Calculated properties

We ran r2SCAN meta-GGA on oxygen vacancy with incorporated fluorine near the interface between amorphous SiO2 and the amorphous InGaZnO4 beneath it (z = 0.1 Å into amorphous SiO2, with z = 0 at interface 2) (remark: one site in one model; one charge is only metastable; the glass itself may hold the carrier; the same calculation in HSE06 missed its lab check) and found that its Fermi level above the amorphous InGaZnO4 VBM at which charge states +1 and 0 have equal formation energy is 2.36 eV and its Fermi level above the amorphous InGaZnO4 VBM at which charge states +1 and -1 have equal formation energy is 1.93 eV.